DFT results

Q: What does MS-B86bl give for Hf2Zr3Zn in P4/mmm, No. 123?
A: The formation energy per atom is -0.08 eV/atom.

Q: What does HSE03+SOC give for Cs2Ag2ZnHgSe4 in C222, No. 21?
A: The mean atomic volume is 28.8 Å3/atom.

Q: What does HSE06 give for ZrScFePd in I4/mmm?
A: The calculated band gap is 0.00 eV.

Task: estimate the EAM (force field) result for Mo4W5 in P-3m1 (+1.5% shear strain between [1-100] and [0001]) (remark: without LO-TO splitting).
Answer: highest Γ-point phonon frequency 258 cm⁻¹

Q: What does PBEsol give for In3AlSb2As2 in R3m?
A: The formation energy per atom is -0.13 eV/atom.

Q: What does r2SCAN+D3(BJ) give for BiSbSSe2 in P3m1, No. 156 (remark: without LO-TO splitting)?
A: The highest Γ-point phonon frequency is 231 cm⁻¹.

Task: estimate the HSE06 result for NbW3 in Immm, No. 71 (pressurized to 6 GPa).
Answer: density of states N(E) averaged over approximately EF ± 0.2 eV 0.300 states/eV per atom and average Fermi velocity 9.239 10⁵ m/s

Task: estimate the PBEsol result for KTaO3 in Pm-3m (-2.4% uniaxial strain along [001]) (remark: doubtful: two programs disagree under PBEsol).
Answer: min. optical phonon freq. at Γ (imag. as negative) -108.0 cm⁻¹

Q: What does PBEsol give for LaInAl2N4 in I-4, No. 82 (remark: doubtful)?
A: The static dielectric constant κ is 15.2.

Q: What does WC give for V2Al2Zn in P-1?
A: The density of states N(E) averaged over approximately EF ± 0.4 eV is 0.723 states/eV per atom.

Q: What does mBEEF give for Al5B2P2N5 in R3m, No. 160 (remark: doubtful: it includes the strain energy of another functional's geometry)?
A: The formation energy per atom is -0.92 eV/atom.

Task: estimate the r2SCAN result for Li2TaNbO4 in P-3m1, No. 164 (2/2 superlattice).
Answer: electron effective mass m* 2.17 m_0

Q: What does r2SCAN give for Ti4TaV3C4 in R3m, No. 160?
A: The mean atomic volume is 12.4 Å3/atom.

Q: What does r2SCAN+SOC give for FeGa in Pm-3m, No. 221?
A: The net magnetic moment μ is 1.12 μB per atom.

Q: What does r2SCAN give for orthorhombic BeSiN2 (under biaxial strain of -1.6% in the (001) plane)?
A: The energy relative to the unstrained structure is 8.469 meV atom⁻¹ and the average in-plane stress (tensile positive) is -10.50 GPa.

Q: What does r2SCAN give for LuSc3O6 in R3 (on the lattice of LaSc3O6)?
A: The static dielectric constant κ is 21.9.